DFT results

With r²SCAN molecular dynamics, we obtain for one impact of a neutral 75 eV Ar atom on F-modified Si(100) (13.5 F nm⁻² added to the bare p(2×2) buckled-dimer reconstruction) (impact along the surface normal, aimed at 0.1 Å from the centre of the broadest gap between the top-lying atoms, b = 1.44 Å relative to F 0.5 Å below the top and b = 0.89 Å relative to Si 3.5 Å below the top, slab at 0 K) (remark: not checked against measurements; the slab is thin for this impact; one trajectory, not a mean) a kinetic energy of the SiF2 ejected from the front of 0.61 eV, an exit angle of the SiF2 ejected from the front (from the normal) of 23 degrees and a rotational and vibrational kinetic energy of the SiF2 ejected from the front (as it comes clear) of 0.25 eV.
With harmonic transition-state theory on RPBE//rev-vdW-DF2, we obtain for the reaction Hf(N(CH3)2)3(NH3)* → Hf(N(CH3)2)3(NH2)* + H* on Hf/N-terminated HfN(100) (remark: the barrier may be too low, as DFT didn't follow the whole path) a 200 °C forward rate constant, log10(k/s⁻¹) of 9.1, a 300 °C forward rate constant, log10(k/s⁻¹) of 9.6, a 400 °C forward rate constant, log10(k/s⁻¹) of 10.0 and a log10 of the backward rate constant in site⁻¹ s⁻¹ at 300 °C and unit coverages of -9.7.
With rev-vdW-DF2, we obtain for AlH(CH3)Cl adsorbate on Ni2Al3(10-11), Al-terminated a shortest Al_ads–Al_surf distance of 2.54 Å, a d(Cl_ads–Al_surf), shortest of 2.40 Å, a d(H_ads–Al_surf), shortest of 1.74 Å, an Al–C bond length in the adsorbate of 1.96 Å, a C–H bond length in the adsorbate of 1.10 Å and an Al–Cl bond length in the adsorbate of 2.37 Å.
With r²SCAN with a full core hole, we obtain for an O atom (neighbours In at 2.15 Å (which has 5 O), In at 2.16 Å (6 O), In at 2.18 Å (6 O), In at 2.42 Å (5 O); 2.75 Å from the defect) at an O vacancy (charge 0; the missing O was bonded to 4 In; nearest metals In at 1.8 Å, In at 1.9 Å, In at 2.2 Å, In at 2.9 Å and In at 3.5 Å) in In2O3 with an amorphous structure (remark: such values missed their lab check; a learned potential made the glass; it may ionize in a larger cell) an O K-edge absorption onset shift relative to the same atom without the defect of -0.33 eV and a shift in the center of gravity of the O K-edge absorption relative to the same atom without the defect of 0.03 eV.